First-principles data

According to r2SCAN meta-GGA, monoclinic Pd2Mg2Sc3 (C2/m) (remark: metallic, and in good metals electrons carry most of the heat) has a ratio of bulk modulus to shear modulus of 2.30, a longitudinal wave velocity of 4.83 km s⁻¹, a transverse sound velocity of 2.54 km s⁻¹, a mean sound velocity vm of 2.84 km s⁻¹, a Debye characteristic temperature of 307 K and a κL,min of 0.73 W m-1 K-1.